{"formula": "Ac8Ru4O19", "sg": "P-4", "xc": "DFT (PBEsol)", "largest local moment [Bohr magnetons]": 1.58, "magnetization [T]": 0.00, "energy of the lowest non-ferromagnetic order relative to the ferromagnetic state [meV per magnetic atom]": -49}
{"formula": "HfSn3", "sg": "Pm-3m", "xc": "DFT (r2SCAN)", "net magnetization [μ_B/atom]": 0.0}
{"formula": "ZnS", "sg": "R3m", "case": "nonmagnetic calculation", "xc": "r2SCAN+rVV10", "ρ [g/cm3]": 4.63, "cohesive energy [eV atom⁻¹]": 3.04, "observed": "ZnS (matraite (3R), R3m): density 4.13 g/cm³ (calculated from cell for pure ZnS, X-ray); ZnS (phase not stated): cohesive energy 145.8 kcal/mol"}
{"formula": "MnB2", "sg": "R-3m", "xc": "DFT (r2SCAN)", "largest local moment [Bohr magnetons]": 2.10, "magnetization [T]": 0.00, "abs(P(E_F)) [%]": 0.00, "energy of the lowest non-ferromagnetic order relative to the ferromagnetic state [meV per magnetic atom]": -136, "observed": "MnB2 (AlB2 type, P6/mmm): saturation moment per atom 0.0833 μB (bulk magnetic measurements); MnB2 (P6/mmm): ordered moment 2.6 μB (for Mn, 77 K)"}
{"formula": "FeMoO4F", "sg": "C2/c", "xc": "DFT (r2SCAN)", "cell volume per atom [Å^3/atom]": 15}
{"formula": "Li8Mn3Ge4O15", "sg": "Cm", "xc": "r2SCAN+U", "ρ [g/cm3]": 3.71, "energy relative to competing phases [meV atom⁻¹]": 45}
{"formula": "LiMnGe", "sg": "F-43m", "xc": "DFT (r2SCAN)", "compression modulus [GPa]": 55}
{"formula": "Al2SiN3", "sg": "Pmn21", "xc": "DFT (r2SCAN)", "cell volume per atom [Å^3/atom]": 11}
{"formula": "MgCdSi", "sg": "Pm", "xc": "DFT (r2SCAN)", "ρ [g/cm3]": 4.30, "energy relative to competing phases [meV atom⁻¹]": 69, "cohesive energy [eV atom⁻¹]": 2.52, "density of states at the Fermi level [per eV per atom]": 0.15}
{"formula": "BiAuO(SO4)", "sg": "C2/c", "xc": "r2SCAN+rVV10", "net magnetization [μ_B/atom]": 0.0}
{"formula": "Ta3C", "sg": "C2/m", "xc": "DFT (r2SCAN)", "ρ [g/cm3]": 15.44, "energy relative to competing phases [meV atom⁻¹]": 29, "cohesive energy [eV atom⁻¹]": 8.37, "density of states at the Fermi level [per eV per atom]": 0.48}
{"formula": "Mo3GeAs4", "sg": "P-4n2", "xc": "r2SCAN+rVV10", "net magnetization [μ_B/atom]": 0.0}
{"formula": "Sr3WTe5", "sg": "P-1", "xc": "r2SCAN+rVV10", "formation energy from the elements [eV atom⁻¹]": -1.3}
{"formula": "Ag2Th2N2TeSe", "sg": "R3m", "xc": "DFT (r2SCAN)", "ρ [g/cm3]": 8.84, "energy relative to competing phases [meV atom⁻¹]": 111, "cohesive energy [eV atom⁻¹]": 5.30}
{"formula": "TlYNbO2", "sg": "P-1", "xc": "DFT (r2SCAN)", "cell volume per atom [Å^3/atom]": 17}
{"formula": "(CH3Cl)2(Cl2)", "sg": "P-1", "xc": "rev-vdW-DF2", "ρ [g/cm3]": 1.59, "energy relative to competing phases [meV atom⁻¹]": 167}